{"compound": "Sn2CO6", "space_group": "C2", "method": "GW (G0W0@PBE)", "theoretical smallest direct gap [eV]": 3.835}
{"compound": "SnGe₂SiO₈", "space_group": "C2", "system": "+3% biaxial strain in the (100) plane", "method": "DFT (PBEsol)", "longest distance from Ge to its first shell of neighbours [Å]": 1.759, "strain normal to the (100) plane [%]": -1.380}